Calculated properties

Task: estimate the LDA result for ordered MoSe0.5Te1.5 (Pm) (-3% uniaxial strain along [100]).
Answer: average DOS within approximately ±0.2 eV of the Fermi level 0.271 states/eV per atom, E_strain 6.593 meV/atom and σ (uniaxial, tension positive) -3.207 GPa

Task: estimate the PBEsol result for HfNiPd (I4mm).
Answer: average DOS within approximately ±0.2 eV of the Fermi level 0.702 states/eV per atom, mean Fermi speed 3.719 10⁵ m/s, unscreened plasma energy averaged over polarisation directions 4.738 eV, Drude ħω_p (ab-plane component) 5.273 eV, intraband plasma frequency ωp (E ∥ c) 3.425 eV and orientation-averaged ρλ product 10.10 10⁻¹⁶ Ω m²

Q: What does r²SCAN give for STeTi (P-3m1) (-1.5% biaxial strain in the (0001) plane)?
A: The average DOS within approximately ±0.2 eV of the Fermi level is 0.418 states/eV per atom.

Q: What does vdW-DF3-opt2 give for Mo3PtRh2 (P-6m2)?
A: The average DOS within approximately ±0.2 eV of the Fermi level is 0.871 states/eV per atom, the Hill-averaged shear modulus GH is 108.3 GPa, the VRH-averaged elastic modulus E is 287.9 GPa, the elastic stiffness c11 is 394.1 GPa, the elastic stiffness c12 is 254.8 GPa and the elastic stiffness c13 is 175.2 GPa.

Task: estimate the LDA result for MoPd4 (R-3m) (+1.5% biaxial strain in the (0001) plane, other dimensions held).
Answer: average DOS within approximately ±0.2 eV of the Fermi level 1.365 states/eV per atom

Q: What does PBEsol give for Ga2IrSc (Cmcm) (+3% uniaxial strain along [010])?
A: The average DOS within approximately ±0.2 eV of the Fermi level is 0.614 states/eV per atom, the E_strain is 5.882 meV/atom and the σ (uniaxial, tension positive) is 3.793 GPa.

Q: What does r2SCAN+SOC give for Ti3Pt (Pm-3n) (at 3 GPa)?
A: The average DOS within approximately ±0.2 eV of the Fermi level is 1.153 states/eV per atom.

Task: estimate the r²SCAN result for Cu3La2Ni (Pmm2).
Answer: average DOS within approximately ±0.2 eV of the Fermi level 0.695 states/eV per atom, unscreened plasma energy averaged over polarisation directions 4.541 eV and orientation-averaged ρλ product 11.84 10⁻¹⁶ Ω m²

Task: estimate the WC result for Au3In (I4/mmm).
Answer: average DOS within approximately ±0.2 eV of the Fermi level 0.316 states/eV per atom

Task: estimate the PBEsol result for Hf2MoN2Ti (Amm2).
Answer: average DOS within approximately ±0.2 eV of the Fermi level 0.539 states/eV per atom, unscreened plasma energy averaged over polarisation directions 3.550 eV and orientation-averaged ρλ product 14.78 10⁻¹⁶ Ω m²

Q: What does TASK give for MgLu2N (P63/mmc) (on the lattice of MgSc2N)?
A: The average DOS within approximately ±0.2 eV of the Fermi level is 0.795 states/eV per atom.

Task: estimate the LDA result for Sc4Te3 (R-3m) (on the lattice of Sc4Se3).
Answer: average DOS within approximately ±0.2 eV of the Fermi level 0.597 states/eV per atom

Task: estimate the r2SCAN+rVV10 result for WCo2Cu (I4/mmm) (on the lattice of WRh2Cu).
Answer: average DOS within approximately ±0.2 eV of the Fermi level 0.858 states/eV per atom, mean Fermi speed 2.452 10⁵ m/s, spin polarisation near the Fermi level -26.49 % and max. atomic spin moment ms 1.564 Bohr magnetons

Q: What does HSE06+D3(BJ) give for Re3S5Se (P3m1)?
A: The average DOS within approximately ±0.2 eV of the Fermi level is 0.639 states/eV per atom.

Q: What does r²SCAN give for CN2SiTi4 (Pmm2) (on the lattice of Mo4SiCN2)?
A: The average DOS within approximately ±0.2 eV of the Fermi level is 0.545 states/eV per atom.

Q: What does AM05 give for A15 Cr3Pt (Pm-3n)?
A: The average DOS within approximately ±0.2 eV of the Fermi level is 1.451 states/eV per atom.

Task: estimate the v2-sregTM result for Hf2Mo (Cmcm) (-1% uniaxial strain along [010]).
Answer: average DOS within approximately ±0.2 eV of the Fermi level 1.083 states/eV per atom

Task: estimate the MS1 result for CuH3Ni (Pm-3m).
Answer: average DOS within approximately ±0.2 eV of the Fermi level 0.149 states/eV per atom

Task: estimate the HSE06 result for Nb2Ga (I4/mmm).
Answer: average DOS within approximately ±0.2 eV of the Fermi level 0.722 states/eV per atom and mean Fermi speed 3.090 10⁵ m/s

Q: What does HISS give for TiAu2Zn (P4/mmm) (on the lattice of ScAu2Zn)?
A: The average DOS within approximately ±0.2 eV of the Fermi level is 0.374 states/eV per atom, the spin polarisation near the Fermi level is 10.62 % and the max. atomic spin moment ms is 1.101 Bohr magnetons.

Q: What does PBEsol give for LaMg2Pt2 (I4/mmm)?
A: The average DOS within approximately ±0.2 eV of the Fermi level is 0.446 states/eV per atom, the Hill-averaged shear modulus GH is 22.38 GPa, the VRH-averaged elastic modulus E is 62.13 GPa, the elastic stiffness c11 is 116.2 GPa, the elastic stiffness c12 is 74.51 GPa and the elastic stiffness c13 is 75.96 GPa.

Task: estimate the optB86b-vdW result for WRe2S5Te (Cm).
Answer: average DOS within approximately ±0.2 eV of the Fermi level 0.307 states/eV per atom

Q: What does PBEsol give for PdRh3 (I4/mmm)?
A: The average DOS within approximately ±0.2 eV of the Fermi level is 1.488 states/eV per atom, the mean Fermi speed is 3.489 10⁵ m/s, the unscreened plasma energy averaged over polarisation directions is 7.073 eV, the Drude ħω_p (ab-plane component) is 7.491 eV, the intraband plasma frequency ωp (E ∥ c) is 6.151 eV and the orientation-averaged ρλ product is 4.543 10⁻¹⁶ Ω m².

Q: What does MS-PBEl give for ordered ScSe0.5S0.5 (R3m)?
A: The average DOS within approximately ±0.2 eV of the Fermi level is 0.191 states/eV per atom and the mean Fermi speed is 2.797 10⁵ m/s.